DFT results

When intermetallic BaCu2Al in C2/m, No. 12 is calculated with PBEsol, the atomic volume is 22.2 Å3/atom.